Computed values

transition-state theory on rev-vdW-DF2//r²SCAN+rVV10 gives the reaction Ge-H* + SiCl4 → Ge-SiCl3* + HCl (ligand exchange on a hydrogen-ended surface) on Ge(100)-(2×1), with one H on each dimer atom (1.28 nm² cell) (remark: not checked against measurements) a log10 of the rate of crossing the barrier in s⁻¹ (from the gas at 1 Torr, per free site, 100 °C) of -15.3, a log10 of the rate of crossing the barrier in s⁻¹ (from the gas at 1 Torr, per free site, 200 °C) of -11.5, a log10 of the rate of crossing the barrier in s⁻¹ (from the gas at 1 Torr, per free site, 300 °C) of -9.0, a log10 of the rate of crossing the barrier in s⁻¹ (from the gas at 1 Torr, per free site, 400 °C) of -7.3, a log10 of the rate constant of crossing the barrier in s⁻¹ (from the adsorbed state, 100 °C) of -7.5 and a log10 of the rate constant of crossing the barrier in s⁻¹ (from the adsorbed state, 200 °C) of -3.1.
transition-state theory on HSE06-D3(BJ)//r²SCAN+rVV10 predicts that the etch step (*O)Si(CH3)3 + HI(g) → (*O)SiI(CH3)2 + CH4(g) (HI replacing CH3) on α-cristobalite SiO2(101) with 2.4 OSiMe3 and 2.4 OH per nm² (1.63 nm² cell) (remark: r2SCAN+rVV10 missed its lab check on barriers) has a log10 of the rate of crossing the barrier in s⁻¹ (from the gas at 1 Torr, per free site, 25 °C) of -19.3, a log10 of the rate of crossing the barrier in s⁻¹ (from the gas at 1 Torr, per free site, 250 °C) of -10.3, a log10 of the rate of crossing the barrier in s⁻¹ (from the gas at 1 Torr, per free site, 600 °C) of -5.4, a log10 of the rate constant of crossing the barrier in s⁻¹ (from the adsorbed state, 25 °C) of -13.1 and a log10 of the rate constant of crossing the barrier in s⁻¹ (from the adsorbed state, 250 °C) of -2.7.
transition-state theory on RPBE//r²SCAN+rVV10 gives the etch step (*Si)2(*SiH)Si(OH) + HCl(g) → (*Si)2(*SiH)SiCl + H2O(g) (HCl replacing OH) on Si(100)-(2×1), with one OH and one H on each dimer, and every OH on the same side of the row (1.18 nm² cell) (remark: r2SCAN+rVV10 missed its lab check on barriers) a log10 of the rate of crossing the barrier in s⁻¹ (from the gas at 1 Torr, per free site, 25 °C) of -9.6, a log10 of the rate of crossing the barrier in s⁻¹ (from the gas at 1 Torr, per free site, 250 °C) of -4.6, a log10 of the rate of crossing the barrier in s⁻¹ (from the gas at 1 Torr, per free site, 600 °C) of -1.9 and a log10 of the rate constant of crossing the barrier in s⁻¹ (from the adsorbed state, 25 °C) of -1.3.
transition-state theory on HSE06-D3(BJ)//r²SCAN+rVV10 gives the etch step (*N)2(*NH)SiF + H2S(g) → (*N)2SiF(SH)···*NH2 (H2S adding across the Si-N back bond (to *NH)) on β-Si<sub>3</sub>N<sub>4</sub>(0001) surface with 6.0 NH<sub>2</sub> groups and 6.0 NH groups per nm² (1.50 nm² slab model) (remark: r2SCAN+rVV10 missed its lab check on barriers) a log10 of the rate of crossing the barrier in s⁻¹ (from the gas at 1 Torr, per free site, 25 °C) of -17.6, a log10 of the rate of crossing the barrier in s⁻¹ (from the gas at 1 Torr, per free site, 250 °C) of -9.4, a log10 of the rate of crossing the barrier in s⁻¹ (from the gas at 1 Torr, per free site, 600 °C) of -5.0, a log10 of the rate constant of crossing the barrier in s⁻¹ (from the adsorbed state, 25 °C) of -12.8, a log10 of the rate constant of crossing the barrier in s⁻¹ (from the adsorbed state, 250 °C) of -2.8 and a log10 of the rate constant of crossing the barrier in s⁻¹ (from the adsorbed state, 600 °C) of 2.5.